Computed values

HSE06 on r2SCAN geometries run on a-GaZnO (Ga:Zn = 1:1), Zn atom (bonded to 4 O; 3.28 Å from the defect) at interstitial H (charge -1; as a hydroxyl; nearest metals Zn at 2.2 Å, Zn at 2.4 Å, Ga at 2.5 Å, Ga at 3.0 Å and Ga at 3.0 Å) (remark: such values missed their lab check; a learned potential made the glass; metals trap two of the electrons; includes a lasting rearrangement of the glass) finished: ⁶⁷Zn quadrupolar coupling constant C_Q = 26.1 MHz
LAK on r2SCAN geometries run on a-InZnO (In:Zn = 2:1), Zn atom (bonded to 4 O; 3.56 Å from the defect) at an O vacancy (charge 0; the missing O was bonded to 2 In and 1 Zn; nearest metals In at 1.5 Å, In at 1.9 Å, Zn at 2.1 Å, Zn at 3.6 Å and In at 3.6 Å) (remark: such values missed their lab check; a learned potential made the glass; includes a lasting rearrangement of the glass) finished: ⁶⁷Zn quadrupolar coupling constant C_Q = 29.5 MHz
HSE06 on r2SCAN geometries run on non-crystalline In–Ga–Zn oxide with [In]:[Ga]:[Zn] = 2:3:1, Zn atom (bonded to 4 O; 3.89 Å from the defect) at an O vacancy (charge +2; the missing O was bonded to 1 In and 2 Ga; nearest metals Ga at 2.0 Å, In at 2.0 Å, Ga at 3.0 Å, Ga at 3.1 Å and Ga at 3.5 Å) (remark: such values missed their lab check; a learned potential made the glass) finished: ⁶⁷Zn quadrupolar coupling constant C_Q = 24.9 MHz
HSE06 on r2SCAN geometries run on amorphous In-Ga-Zn oxide (In:Ga:Zn = 3:1:1), Zn atom (neighbours O at 1.90, 1.91 and 1.94 Å; nearest metal In at 2.97 Å; 3.68 Å from the defect) at interstitial H (charge +1; as a hydroxyl; nearest metals Ga at 2.4 Å, In at 2.6 Å, In at 2.7 Å, Zn at 2.8 Å and In at 3.0 Å) (remark: such values missed their lab check; a learned potential made the glass) finished: ⁶⁷Zn quadrupolar coupling constant C_Q = 48.7 MHz, asymmetry parameter of the nuclear quadrupole interaction = 0.17
HSE06 on r2SCAN geometries run on amorphous InGaZnO4 cooled from the melt at 270 K/ps, Zn atom (with a share of the trapped electrons; neighbours O at 1.91, 1.94 and 2.07 Å; nearest metal In at 2.66 Å; 1.99 Å from the defect) at an O vacancy with one H 3.5 Å away (charge -1; as H on metal; the missing O was bonded to 1 In and 3 Zn; the metals nearest to the vacant site are In at 1.6 Å, In at 1.8 Å, Zn at 2.0 Å, Zn at 3.6 Å and In at 3.9 Å) (remark: such values missed their lab check; a learned potential made the glass; metals trap two of the electrons, and in HSE06 such forms are almost never as stable as charge +1; includes a lasting rearrangement of the glass; the sign means little, as η is near 1) finished: ⁶⁷Zn quadrupolar coupling constant C_Q = -16.2 MHz, asymmetry parameter of the nuclear quadrupole interaction = 0.95
LAK on r2SCAN geometries run on amorphous In-Ga-Zn oxide (In:Ga:Zn = 1:4:1), Zn atom (bonded to 4 O; to 5 O without the defect; 3.86 Å from the defect) at an O vacancy (charge +2; the missing O was bonded to 3 Ga; nearest metals Ga at 2.3 Å, Ga at 2.3 Å, Ga at 2.9 Å, Zn at 3.0 Å and Ga at 3.0 Å) (remark: such values missed their lab check; a learned potential made the glass; includes a lasting rearrangement of the glass) finished: ⁶⁷Zn quadrupolar coupling constant C_Q = 17.8 MHz
HSE06 on r2SCAN geometries run on a-InZnO (In:Zn = 1:2), Zn atom (bonded to 4 O; 3.10 Å from the defect) at interstitial H (charge -1; as a hydroxyl; nearest metals Zn at 2.5 Å, In at 2.8 Å, Zn at 2.9 Å, Zn at 3.1 Å and In at 3.1 Å) (remark: such values missed their lab check; a learned potential made the glass; it may ionize in a larger cell; metals trap two of the electrons, and in HSE06 such forms are almost never as stable as charge +1) finished: ⁶⁷Zn quadrupolar coupling constant C_Q = -16.7 MHz
r2SCAN meta-GGA run on a-InZnO (In:Zn = 1:3), Zn atom (bonded to 3 O; to 4 O without the defect; 2.61 Å from the defect) at an O vacancy holding one H (charge +1; as H on metal; the missing O was bonded to 3 In and 1 Zn; nearest metals In at 2.0 Å, In at 2.3 Å, Zn at 2.6 Å, In at 2.7 Å and In at 3.6 Å) (remark: such values missed their lab check; a learned potential made the glass) finished: ⁶⁷Zn quadrupolar coupling constant C_Q = 37.7 MHz, asymmetry parameter of the nuclear quadrupole interaction = 0.77